cubic RuAl (Pm-3m), (100) biaxial tension, equal in-plane strains, zero out-of-plane normal stress | r2SCAN (remark: run without spin, though a magnetic state lies lower at the highest stress; past the first instability in r2SCAN) | volume strain ε_V at 12% in-plane biaxial strain 16.1 % | volume strain ε_V at 14% in-plane biaxial strain 19.0 % | volume strain ε_V at 16% in-plane biaxial strain 21.7 % | volume strain ε_V at 18% in-plane biaxial strain 23.8 %